When ordered Ba0.25Sr0.75ZrO3 (#6) (at T = 300 K) is calculated with r2SCAN, the lattice thermal conductivity (a) is 2.8 W/(m K), the lattice thermal conductivity (b) is 2.5 W/(m K) and the lattice thermal conductivity (c) is 2.7 W/(m K).
When Sc4SbN3 (#194) (at T = 300 K) is calculated with r2SCAN (remark: metallic, and in good metals electrons carry most of the heat; the lattice part leaves out scattering by electrons, so may be too high), the lattice thermal conductivity is 10 W/(m K), the isotopically pure lattice thermal conductivity is 11 W/(m K), the lattice thermal conductivity in 100 nm grains is 7.7 W/(m K), the lattice thermal diffusivity is 4.3 mm²/s, the isochoric heat capacity is 2.40 MJ/(m³ K) and the heat capacity weighted anharmonic linewidth percent of frequency is 0.94.
When BaNb2O6 (#12) (at T = 300 K) is calculated with r2SCAN, the lattice thermal conductivity is 3.7 W/(m K), the isotopically pure lattice thermal conductivity is 3.7 W/(m K), the lattice thermal conductivity in 100 nm grains is 2.7 W/(m K), the lattice thermal diffusivity is 1.8 mm²/s, the isochoric heat capacity is 2.03 MJ/(m³ K) and the heat capacity weighted anharmonic linewidth percent of frequency is 3.7.
We ran r2SCAN on La3MnFeS7 (#173) (at T = 300 K) and found that its lattice thermal conductivity (a) is 1.5 W/(m K), its lattice thermal conductivity (b) is 1.5 W/(m K) and its lattice thermal conductivity (c) is 2.0 W/(m K).
We ran r2SCAN on Y3GaO6 (#36) (at T = 300 K) and found that its lattice thermal conductivity is 5.7 W/(m K), its isotopically pure lattice thermal conductivity is 5.7 W/(m K), its lattice thermal conductivity in 100 nm grains is 3.7 W/(m K), its lattice thermal diffusivity is 2.3 mm²/s, its isochoric heat capacity is 2.46 MJ/(m³ K) and its heat capacity weighted anharmonic linewidth percent of frequency is 1.8.
When YMnGeO5 (#2) (at T = 300 K) is calculated with r2SCAN+U, the lattice thermal conductivity (a) is 3.5 W/(m K), the lattice thermal conductivity (b) is 4.3 W/(m K) and the lattice thermal conductivity (c) is 3.9 W/(m K).
When MgBe2S3 (#9) (at T = 300 K) is calculated with r2SCAN, the lattice thermal conductivity is 22 W/(m K), the isotopically pure lattice thermal conductivity is 23 W/(m K), the lattice thermal conductivity in 100 nm grains is 11 W/(m K), the lattice thermal diffusivity is 11 mm²/s, the isochoric heat capacity is 1.94 MJ/(m³ K) and the heat capacity weighted anharmonic linewidth percent of frequency is 0.65.
We ran r2SCAN on Y3ScS6 (#11) (at T = 300 K) and found that its lattice thermal conductivity (a) is 3.0 W/(m K), its lattice thermal conductivity (b) is 4.5 W/(m K) and its lattice thermal conductivity (c) is 2.8 W/(m K).